Simulation summary

compound, space group, case, theory, result
Mg₂HgZnS₄, I4̄2m, "(100) slab, 14.2 Å film", r2SCAN, ionization potential 6.13 eV
WSTe, R3m, "free-standing 2D crystal, 4 layers", GW (G0W0 from r²SCAN), calculated min. direct gap 2.164 eV
RuNi2Al3, P-3m1, "Ge substituting for Al (next to 6 Ni and 2 Ru), 1 in 18", r²SCAN+rVV10, mean density of states in a window of roughly ±0.4 eV centred on EF 0.492 states/eV per atom
Sr₄Zn₃Ga, Pmm2, -, rev-vdW-DF2, mean density of states in a window of roughly ±0.4 eV centred on EF 0.811 states/eV per atom